Simulation summary

InGaZnO<sub>4</sub> quenched into the amorphous state at 270 K ps⁻¹, Ga atom (bonded to 5 O; 3.94 Å from the defect) at an O vacancy (charge +2; the missing O was bonded to 1 Ga and 2 Zn; nearest metals Ga at 2.0 Å, Ga at 3.0 Å, Zn at 3.0 Å, Zn at 3.0 Å and Ga at 3.1 Å) by HSE06 on r2SCAN geometries (remark: such values missed their lab check; a learned potential made the glass; includes a lasting rearrangement of the glass) → ⁷¹Ga QCC (C_Q) -19.4 MHz